Calculated properties

r2SCAN gives AlCs2F5 (space group P4/mmm, no. 123) a density of 4.63 g/cm³, an energy above competing phases of 82 meV/atom and a cohesive energy of 4.60 eV/atom.